Simulation summary

Crystal, Symmetry, Theory, Remark, ω_max(Γ) [cm-1]
tetragonal As2AuCuO2Se2, P-4m2, MACE-MPA-0 (machine-learned potential), without LO-TO splitting, 344
trigonal As2O8PbTi, P-3, MACE-MPA-0 (machine-learned potential), without LO-TO splitting, 884